Q: What does DFT (PBE) give for ZrV₂H₄ (space group I4₁/a)?
A: The formation energy from the elements is -0.33 eV per atom.

Q: What does DFT-LDA give for Zn₄InScO₇ (space group P6₃/mmc) (remark: doubtful: it includes the strain energy of another functional's geometry)?
A: The formation energy from the elements is -2.03 eV per atom.